crystal	space group	method	remark	ΔE$_f$ [eV atom⁻¹]
In$_3$Ga$_2$AlP$_6$	#115	TPSS	doubtful: it includes the strain energy of another functional's geometry	-0.32
InAl$_3$N$_3$P	#6	SevenNet-0 (machine-learned potential)	-	-0.71
Mo$_3$S$_3$Se$_2$Te	#8	LDA	doubtful: it includes the strain energy of another functional's geometry	-0.85
SrPdH$_2$	#166	r2SCAN	-	-0.55
LiAgS	#67	WC	doubtful: it includes the strain energy of another functional's geometry	-0.70
HgZn$_2$Te$_3$	#44	PBEsol	-	-0.31
PbHg5S2Te4	P3m1	r²SCAN+rVV10	-	-0.15
B4CO4	I-4	LDA	doubtful: it includes the strain energy of another functional's geometry	-2.02
BiSSb3SeTe4	Cm, monoclinic	r²SCAN+D3(BJ)	-	-0.19
Sn5CdS6	C2/m	PBEsol	-	-0.47
Ta$_2$HfAsP$_2$	#38	optB88-vdW	doubtful: it includes the strain energy of another functional's geometry	-0.83
TaNbAgCl$_{12}$	#1	LDA	doubtful: it includes the strain energy of another functional's geometry	-1.28